Calculations on Ba2Bi2O5 (space group No. 31) with r2SCAN+rVV10 yield a mass density of 8.06 g/cm^3, a cohesive energy per atom of 4.73 eV atom⁻¹ and an electronic DOS g(E_F) of 0.007 per eV per atom. Calculations on Si with 10% Ge, doped with 10^18.5 cm⁻³ B, grown at 900 °C with HSE (25% exact exchange in Si, 33% in Ge) yield an acceptor level above the valence band maximum of 0.0262 eV.